Simulation summary

Ti3TaC2N2 (R-3m), neutral Ta vacancy, 32-atom cell; DFT (r2SCAN); mean outward shift of the defect site's first shell of neighbours: 0.046 Å; largest shift of a host atom: 0.084 Å
Cd3MgSeTe3 (Amm2), neutral missing Te atom (next to 3 Cd and 1 Mg), calculated in a cell of 32 atoms; hybrid DFT (HSE06); mean outward shift of the defect site's first shell of neighbours: -0.289 Å; largest shift of a host atom: 0.778 Å
PdPt4CrP (P4/mmm), neutral Pd-on-P antisite defect, calculated in a cell of 28 atoms; DFT-PBEsol; mean outward shift of the defect site's first shell of neighbours: 0.118 Å; largest shift of a host atom: 0.134 Å
NiTaSi (P-62m), neutral missing Ni atom, calculated in a cell of 27 atoms; DFT (r2SCAN); mean outward shift of the defect site's first shell of neighbours: -0.042 Å; largest shift of a host atom: 0.296 Å
Ba2Au3InGa4 (P-4m2), neutral Ba vacancy, 30-atom cell; DFT (r2SCAN); mean outward shift of the defect site's first shell of neighbours: -0.056 Å; largest shift of a host atom: 0.172 Å
MoAlCN (P3m1), neutral missing C atom, calculated in a cell of 36 atoms; DFT (r2SCAN); mean outward shift of the defect site's first shell of neighbours: -0.165 Å; largest shift of a host atom: 0.240 Å
Ni5Pd2Co3 (Cm), neutral Co-on-Pd antisite defect (next to 5 Co, 3 Ni and 5 Pd), calculated in a cell of 30 atoms; DFT (r2SCAN); mean outward shift of the defect site's first shell of neighbours: -0.041 Å; largest shift of a host atom: 0.090 Å
Si5GeSn4 (I-4m2), neutral missing Sn atom (site 2 of 2), calculated in a cell of 30 atoms; DFT (r2SCAN) (remark: doubtful: a label or description may not fit the structure that was computed); mean outward shift of the defect site's first shell of neighbours: -0.843 Å
Tl2ScRbI6 (R3), neutral Sc-on-Tl antisite defect (site 2 of 2), calculated in a cell of 30 atoms; DFT (r2SCAN); mean outward shift of the defect site's first shell of neighbours: -0.478 Å; largest shift of a host atom: 0.800 Å
C14 WBe2, neutral missing W atom, calculated in a cell of 36 atoms; DFT (r2SCAN); mean outward shift of the defect site's first shell of neighbours: 0.024 Å; largest shift of a host atom: 0.102 Å
NbRhCo4 (F-43m), neutral Co vacancy, 24-atom cell; DFT (r2SCAN); mean outward shift of the defect site's first shell of neighbours: -0.098 Å; largest shift of a host atom: 0.111 Å
Ca8As5S (I-4), neutral missing Ca atom (site 1 of 2), calculated in a cell of 28 atoms; DFT (r2SCAN); mean outward shift of the defect site's first shell of neighbours: -0.040 Å; largest shift of a host atom: 1.131 Å